Simulation summary

At the r2SCAN + T-matrix and Boltzmann transport level, Ti on C's site in 3C-SiC in F-43m (charge +1, 1 unpaired electron, Ti relaxed off the site, like an interstitial beside a vacancy, no free-carrier scattering, 1e20 defects/cm³) (remark: this method missed its lab check on dopants that give free carriers; the defect's scattering is probably a little low; leaves out scattering by the defect's spin or reorientation; may not be converged in the phonon mesh) shows a lattice thermal conductivity κ_L at 300 K including only the force-constant perturbation of the defect of 221 W m⁻¹ K⁻¹.
According to PBEsol (partly with r2SCAN force constants) + T-matrix and Boltzmann transport, a Pd_Al center in w-AlN (q = -3, defect density 1×10²⁰ cm⁻³, without phonon-carrier scattering, orientational average) (remark: the same calculation in r2SCAN missed its lab check on dopants that give free carriers; from a small supercell, whose images affect the defect strongly; rough, as an atom is too loosely held to be harmonic) has a lattice thermal conductivity κ_L at 300 K in the mass-only approximation for defect scattering of 136 W m⁻¹ K⁻¹.
According to r2SCAN + T-matrix and Boltzmann transport, a Gd_In center in bixbyite In₂O₃ in Ia3̄, no. 206 (In position of site symmetry C2, charge state 0, defect density 1E20/cm³) (remark: this method missed its lab check) has a lattice thermal conductivity at 300 K with a boundary scattering length of 20 nm of 3.66 W m⁻¹ K⁻¹, a lattice thermal conductivity at 300 K with a boundary scattering length of 100 nm of 6.05 W m⁻¹ K⁻¹ and a lattice thermal conductivity at 300 K with a boundary scattering length of 1000 nm of 10.2 W m⁻¹ K⁻¹.
At the HSE06 (partly with r2SCAN force constants) + T-matrix and Boltzmann transport level, interstitial H in rutile GeO2 in P42/mnm (charge +1, no free-carrier scattering, 1e20 defects/cm³, averaged over directions) (remark: the same calculation in r2SCAN missed its lab check on dopants that give free carriers; the defect's scattering is probably a little low) shows a lattice thermal conductivity at 300 K with a boundary scattering length of 20 nm of 14.3 W m⁻¹ K⁻¹, a lattice thermal conductivity at 300 K with a boundary scattering length of 100 nm of 25.5 W m⁻¹ K⁻¹ and a lattice thermal conductivity at 300 K with a boundary scattering length of 1000 nm of 39.0 W m⁻¹ K⁻¹.
At the r2SCAN + T-matrix and Boltzmann transport level, Pt on Ga's site in ZnInGaO4 in R3m (ordered model, neutral, 1 unpaired electron, averaged over directions) (remark: this method missed its lab check; leaves out scattering by the defect's spin or reorientation; the real, disordered material conducts heat much less well) shows a lattice thermal conductivity at 300 K for a defect concentration of 1 × 10¹⁷ cm⁻³ of 24.0 W m⁻¹ K⁻¹, a phonon thermal conductivity at 300 K and a defect density of 1 × 10¹⁸ cm⁻³ of 23.7 W m⁻¹ K⁻¹, a lattice thermal conductivity (LTC) with 1 × 10^19 defects/cm^3 at T = 300 K of 21.9 W m⁻¹ K⁻¹, a lattice thermal conductivity at 300 K for a defect concentration of 1 × 10²⁰ cm⁻³ of 15.7 W m⁻¹ K⁻¹ and a phonon heat conductivity for 1 × 10²¹ defects per cubic centimeter at 300 K of 7.69 W m⁻¹ K⁻¹.
At the PBEsol (partly with r2SCAN force constants) + T-matrix and Boltzmann transport level, an Au_Ga center in wurtzite GaN (q = -2, defect density 1×10²⁰ cm⁻³, without phonon-carrier scattering, orientational average) (remark: the same calculation in r2SCAN missed its lab check on dopants that give free carriers; the defect's scattering is probably a little low; from a small supercell, whose images affect the defect strongly; rough, as an atom is too loosely held to be harmonic) shows a lattice thermal conductivity κ_L at 300 K including only the force-constant perturbation of the defect of 87.1 W m⁻¹ K⁻¹.
At the r2SCAN + T-matrix and Boltzmann transport level, a Co_In center in cubic AsIn in F4̄3m, no. 216 (charge state -1, 3 unpaired electrons, free-carrier scattering neglected, defect concentration 1 × 10²⁰ cm⁻³) (remark: this method missed its lab check on dopants that give free carriers; the defect's scattering is probably a little low; leaves out scattering by the defect's spin or reorientation; the host's gap nearly or wholly closes in this functional) shows a lattice thermal conductivity at 300 K with a boundary scattering length of 20 nm of 2.91 W m⁻¹ K⁻¹, a lattice thermal conductivity at 300 K with a boundary scattering length of 100 nm of 6.14 W m⁻¹ K⁻¹ and a lattice thermal conductivity at 300 K with a boundary scattering length of 1000 nm of 12.4 W m⁻¹ K⁻¹.
According to PBEsol (partly with r2SCAN force constants) + T-matrix and Boltzmann transport, a S_N center in beta-N₄Si₃ (N 2c site on the threefold axis, -1 charge state, free-carrier scattering neglected, defect concentration 1 × 10²⁰ cm⁻³, directionally averaged) (remark: the same calculation in r2SCAN missed its lab check on dopants that give free carriers; this method makes the pure crystal's conductivity far too high) has a lattice thermal conductivity κ_L at 300 K in the mass-only approximation for defect scattering of 136 W m⁻¹ K⁻¹.
At the HSE06 (partly with r2SCAN force constants) + T-matrix and Boltzmann transport level, a K_Ga center in beta-Ga₂O₃ in C2/m, no. 12 (Ga_oct site, q = -2, 1×10²⁰ defects cm⁻³, without phonon-electron scattering, cell with b < c < a) (remark: the same calculation in r2SCAN missed its lab check on dopants that give free carriers; the defect's scattering is probably a little low) shows a lattice thermal conductivity κ_lat in the [100] direction at 300 K of 10.1 W m⁻¹ K⁻¹, a phonon thermal conductivity in the b direction at 300 K of 15.7 W m⁻¹ K⁻¹ and a lattice thermal conductivity perpendicular to the ab plane at 300 K of 13.6 W m⁻¹ K⁻¹.
According to PBEsol (partly with r2SCAN force constants) + T-matrix and Boltzmann transport, a Hf_Al center in corundum (Al₂O₃) (q = -1, w/o free-carrier scattering, directional avg.) (remark: the same calculation in r2SCAN missed its lab check on dopants that give free carriers; the defect's scattering is probably a little low; may not be converged in the phonon mesh) has a lattice thermal conductivity at 300 K for a defect concentration of 1 × 10¹⁷ cm⁻³ of 36.4 W m⁻¹ K⁻¹, a phonon thermal conductivity at 300 K and a defect density of 1 × 10¹⁸ cm⁻³ of 35.9 W m⁻¹ K⁻¹, a lattice thermal conductivity (LTC) with 1 × 10^19 defects/cm^3 at T = 300 K of 32.8 W m⁻¹ K⁻¹, a lattice thermal conductivity at 300 K for a defect concentration of 1 × 10²⁰ cm⁻³ of 21.9 W m⁻¹ K⁻¹ and a phonon heat conductivity for 1 × 10²¹ defects per cubic centimeter at 300 K of 8.44 W m⁻¹ K⁻¹.
At the HSE06 (partly with r2SCAN force constants) + T-matrix and Boltzmann transport level, a C_O center in baddeleyite (O₂Zr) (3-fold O site, q = -2, 1e20 cm⁻³ defects, no phonon-carrier scattering, isotropic average) (remark: the same calculation in r2SCAN missed its lab check on dopants that give free carriers; the defect's scattering is probably a little low; the host's anharmonic force constants fit less well than usual) shows a lattice thermal conductivity κ_L at 300 K including only the force-constant perturbation of the defect of 9.08 W m⁻¹ K⁻¹.
According to r2SCAN + T-matrix and Boltzmann transport, interstitial C in wurtzite ZnO in P63mc (charge +1, 1 unpaired electron, no free-carrier scattering, averaged over directions) (remark: this method missed its lab check on dopants that give free carriers; the defect's scattering is probably a little low; leaves out scattering by the defect's spin or reorientation; rough, as an atom is too loosely held to be harmonic) has a lattice thermal conductivity at 300 K for a defect concentration of 1 × 10¹⁷ cm⁻³ of 48.0 W m⁻¹ K⁻¹, a phonon thermal conductivity at 300 K and a defect density of 1 × 10¹⁸ cm⁻³ of 47.7 W m⁻¹ K⁻¹, a lattice thermal conductivity (LTC) with 1 × 10^19 defects/cm^3 at T = 300 K of 44.4 W m⁻¹ K⁻¹, a lattice thermal conductivity at 300 K for a defect concentration of 1 × 10²⁰ cm⁻³ of 30.8 W m⁻¹ K⁻¹ and a phonon heat conductivity for 1 × 10²¹ defects per cubic centimeter at 300 K of 13.2 W m⁻¹ K⁻¹.